First-principles data

* tetragonal PtNiSi4 (P4/mmm, tetragonal): DFT (r2SCAN) D(E) averaged from about 0.4 eV below to about 0.4 eV above E_F 0.265 states/eV per atom